Computed values

At the DFT-HSE06 level, BeTe(100) [F-43m]/GaAs(100) [F-43m], coincidence cell 2 (remark: this method missed its lab check) shows a CBO (film − the substrate) of 1.18 eV.
At the DFT-r2SCAN level, the Er2Pt/SiGe(100) metal-semiconductor junction shows an areal energy density of the interface of -0.17 J m⁻².